Computed values

DFT (PBEsol) gives In$_{2}$B$_{2}$As$_{3}$Sb(010) surface (Cm) (5.6 Å film) an electronic density of states near the Fermi level (within about 0.2 eV) of 0.368 states/eV per atom. WC gives Ag$_{3}$Pt(11$\bar{2}$0) surface (R$\bar{3}$m) (4.2 Å film) an electronic density of states near the Fermi level (within about 0.2 eV) of 0.691 states/eV per atom. DFT (r2SCAN) gives a Li$_{\mathrm{Co}}$ center in CoPtO$_{2}$ (R$\bar{3}$m) (1 in 7) a unit-cell parameter a of 2.805 angstrom, a cell parameter along the c axis of 17.85 angstrom, a ⟨d⟩ from the doped site to its 6 NNs of 1.947 angstrom and a ΔV$_{atom}$/V$_{atom}$ of -0.881 %. DFT (PBEsol) predicts that Fe3Pt2Ni (C2/m) has a longitudinal acoustic velocity (polycrystalline average) of 5.092 km s⁻¹, a shear sound speed (polycrystalline) of 2.624 km s⁻¹ and a Debye temperature from elastic constants of 374.8 K. WC gives AuPd$_{8}$(100) surface (I4/mmm) (4.1 Å film) an electronic density of states near the Fermi level (within about 0.2 eV) of 2.518 states/eV per atom. r²SCAN+rVV10 predicts that a Cd$_{\mathrm{In}}$ center (site 3 of 4) in In$_{4}$ScY$_{3}$N$_{8}$ (Cm) (1 in 8) has a cell spin magnetic moment of 0.938 Bohr magnetons and a highest spin moment of any atom of 0.151 Bohr magnetons. MS-PBEl predicts that the (100) surface of AuAg2Sn (I-4m2) (6.5 Å film) has a work function of 4.2 eV. DFT (r2SCAN) predicts that Ni$_{4}$PtFeMn$_{4}$(110) surface (P4/m) (9.4 Å film) has a work function of 3.9 eV. DFT (r2SCAN) predicts that Al$_{6}$FeMnSc$_{8}$ (I4/mmm) has a theoretical VBM–CBM gap of 0.0 eV. PET-OMat-S (machine-learned potential) predicts that a Zn$_{\mathrm{In}}$ center in antiperovskite InNi$_{3}$N (1 in 8) has an energy of substitution of -0.4 eV. hybrid DFT (HSE06) predicts that the (100) surface of Rh3In (Pmmn) (6.8 Å film) (remark: doubtful: it includes the strain energy of another functional's geometry) has a surface formation energy of 1.5 J/m^2. hybrid DFT (HSE06) gives AlAuTi (I4mm) an electronic density of states near the Fermi level (within about 0.2 eV) of 0.412 states/eV per atom and a mean carrier speed at the Fermi energy of 5.286 10⁵ m/s. HSE12 gives PtCs$_{2}$F$_{4}$Cl$_{2}$(100) surface (I4/mmm) (13.9 Å film) a theoretical smallest valence-to-conduction band gap at the same k-point of 4.170 eV. r²SCAN+SOC predicts that the (101) surface of Ta4Rh5In (P4/mmm) (8.5 Å film) has an electronic density of states near the Fermi level (within about 0.2 eV) of 0.780 states/eV per atom. EAM (force field) gives the (10-11) surface of NiAl6 (R-3) (13.8 Å film) a surface formation energy of 1.2 J/m^2. DFT (PBEsol) predicts that a v$_{\mathrm{Te}}^{0}$ center in La$_{4}$PoTe$_{3}$ (Pm$\bar{3}$m) (32-atom cell) has an electronic density of states near the Fermi level (within about 0.4 eV) of 0.755 states/eV per atom. HISS predicts that AlCoRhRu(11$\bar{2}$0) surface (P3m1) (5.4 Å film) has an electronic density of states near the Fermi level (within about 0.2 eV) of 0.211 states/eV per atom, an electron spin polarization in an energy window around E$_{F}$ of 5.54 % and a highest spin moment of any atom of 2.421 Bohr magnetons. HSEsol gives Bi$_{2}$Sb$_{4}$SeTe$_{8}$ (C2/m) a conduction-band effective mass of 0.11 m_e. DFT (PBEsol) predicts that Gd$_{2}$Te$_{3}$ (gadolinium(III) telluride) (Pnma) has a ΔH$_{f}$ of -1.5 eV atom⁻¹. DFT (PBEsol) predicts that a Fe$_{\mathrm{Al}}$ center (next to 8 Al and 4 W) in Al$_{10}$CuPtW$_{4}$ (I4/mmm) (5% Fe) has an electronic density of states near the Fermi level (within about 0.4 eV) of 0.459 states/eV per atom, an electron spin polarization in an energy window around E$_{F}$ of -6.71 %, a cell spin magnetic moment of 4.012 Bohr magnetons and a highest spin moment of any atom of 2.761 Bohr magnetons. DFT (PBEsol) gives a neutral Si-on-W antisite in WTi2Si2C5 (R3m) (40-atom cell, from the pure elements) an E$_{f}$ of -0.8 eV. DFT (r2SCAN) gives a S$_{\mathrm{N}}$ center in InTi$_{3}$N (R$\bar{3}$m) (1 in 7) a highest spin moment of any atom of 0.396 Bohr magnetons. DFT (LDA) predicts that a (110)-cut slab of CuRu$_{2}$NbTa$_{2}$ (about 8 Å thick) has an electronic density of states near the Fermi level (within about 0.2 eV) of 0.674 states/eV per atom. DFT (LDA) predicts that Zn$_{2}$AgBa(11$\bar{2}$0) surface (R3m) (6.7 Å film) (remark: doubtful: it includes the strain energy of another functional's geometry) has a surface formation energy of 0.7 J/m^2. hybrid DFT (HSE06) predicts that Mo$_{3}$WNb$_{4}$ (P4/mmm) has an electronic density of states near the Fermi level (within about 0.4 eV) of 0.591 states/eV per atom. DFT (PBEsol) predicts that an In$_{\mathrm{Nb}}$ center in β-niobium subcarbide (1 in 18) has an energy of substitution of 3.2 eV. HSE12 gives the (110) surface of Co4Ga3Ge (P4/mmm) (6.0 Å film) a theoretical VBM–CBM gap of 0.0 eV. DD-r²SCANH predicts that Na$_{2}$K$_{2}$SeTe (P4mm) has a theoretical VBM–CBM gap of 3.7 eV. PET-OMat-S (machine-learned potential) predicts that Ag$_{2}$Au$_{2}$Ti$_{5}$Zr$_{3}$ (Imm2) has a Hill shear modulus of 41.62 GPa, a Hill-averaged Young's modulus of 110.8 GPa, a max. Γ phonon freq. (computed cell) of 264.7 cm⁻¹, an energy of mixing ΔE$_{mix}$ (reference states: Zr$_{4}$AuAg and Ti$_{4}$AuAg, both in space group P4/mmm) of 27.43 meV atom⁻¹, a Poisson's ratio (Voigt–Reuss–Hill average) of 0.331 and a longitudinal acoustic velocity (polycrystalline average) of 4.474 km s⁻¹. DFT (PBEsol) predicts that NbMo4 (Fmmm) has a bulk elastic modulus of 258 GPa. DFT (LDA) predicts that As substituting for N (site 3 of 4) in InAl2N2P (Cm) (1 in 12) (remark: doubtful: it includes the strain energy of another functional's geometry) has an energy of substitution of 2.1 eV. DFT (r2SCAN) gives CrMo$_{2}$W(110) surface (P4/mmm) (8.7 Å film) an electronic density of states near the Fermi level (within about 0.2 eV) of 0.898 states/eV per atom.